First-principles data

[vdW-DF3-opt2] TlCdSbBr6 [P312, No. 149]: average electron effective mass = 0.98 m_0
[DFT-PBEsol] chalcopyrite-type CuPN2, -1.6% [001] uniaxial strain: average electron effective mass = 0.41 m_0
[DFT-r2SCAN] Mg4MnSe4Te [I-4, No. 82]: average electron effective mass = 0.20 m_0
[DFT-r2SCAN] SrSbS4 [P-1]: average electron effective mass = 0.56 m_0
[DFT-PBEsol] ScTaO4 [P21], +3% shear strain between [100] and [010]: average electron effective mass = 1.96 m_0
[DFT-PBEsol] Na2AuGaF6 [C2/m], +1% biaxial strain in the (100) plane, other dimensions held: average electron effective mass = 0.83 m_0
[rVV10] C3H2F6O4S2 [P21, No. 4] (remark: doubtful): average electron effective mass = 3.29 m_0
[DFT-r2SCAN] NiCrF5 [C2/c, No. 15] (remark: doubtful): average electron effective mass = 4.15 m_0
[TASK] RbAlSe2O8 [P-3m1, No. 164], 12 GPa: average electron effective mass = 0.61 m_0
[DFT-r2SCAN] Ba2Al2O5 [P4/mmm], at 20 GPa: average electron effective mass = 0.66 m_0
[rVV10] C2H4N2S2 [P21/c, No. 14], 3 GPa (remark: doubtful): average electron effective mass = 1.63 m_0
[DFT-HSE06] BeCd3S4 [I-42m, No. 121]: average electron effective mass = 0.21 m_0
[DFT-r2SCAN] K2InSbI6 [R3, No. 146]: average electron effective mass = 0.27 m_0
[DFT-PBEsol] CaZnV2O7 [C2, No. 5] (remark: doubtful): average electron effective mass = 1.99 m_0
[DFT-r2SCAN] Cd6TiO8 [Fm-3m, No. 225], 2 GPa: average electron effective mass = 0.23 m_0
[DFT-HSE06] Sr2ZrPbO6 [C2/m, No. 12]: average electron effective mass = 0.39 m_0
[DFT-r2SCAN] TaNO [C2/m, No. 12], biaxially strained by +1.6% in the (100) plane, cell otherwise fixed: average electron effective mass = 1.37 m_0
[r²SCAN+D4] C10H4P2S2 [P21/c, No. 14]: average electron effective mass = 1.18 m_0
[DFT-PBEsol] HfTiO4 [P-4m2, No. 115], in the HfSnO4 lattice (remark: doubtful): average electron effective mass = 1.10 m_0
[TASK] C4H3Cl2NS [P21/c, No. 14]: average electron effective mass = 2.69 m_0
[r²SCAN+rVV10] C4H10Cl2N10Zn [C2/c, No. 15], 16 GPa (remark: doubtful): average electron effective mass = 2.79 m_0
[rev-vdW-DF2] AgCrP2S6 [P2/c], -2.4% uniaxial strain along [001] (remark: not the ground state): average electron effective mass = 1.50 m_0
[DFT-PBEsol] PbN3Cl [P21/m, No. 11] (remark: doubtful): average electron effective mass = 0.99 m_0
[DFT-r2SCAN] CsRbH2Cl4 [I422], at 0.5 GPa: average electron effective mass = 0.44 m_0
[DFT-HSE06] In3Y4BN8 [P3m1, No. 156], 2.5 GPa: average electron effective mass = 0.16 m_0
[DFT-PBEsol] Ca2MnO3 [Immm, No. 71]: average electron effective mass = 1.34 m_0
[DFT-HSE06] TiSn3O8 [Immm, No. 71], biaxially strained by +2% in the (001) plane, cell otherwise fixed: average electron effective mass = 0.36 m_0
[rev-vdW-DF2] ZrMo2S8 [P-3m1]: average electron effective mass = 0.78 m_0
[DFT-r2SCAN] brownmillerite Ca2Al2O5: average electron effective mass = 0.49 m_0
[DFT-r2SCAN] Mn2SiSe4 [I-42m, No. 121] (remark: doubtful: it relaxed to a cell whose proportions differ from the given one's by over 8%): average electron effective mass = 1.06 m_0
[DFT-r2SCAN] CsCdCO3F [P-6m2, No. 187]: average electron effective mass = 0.41 m_0
[DFT-HSE06] CaZrSO6 [P312]: average electron effective mass = 0.60 m_0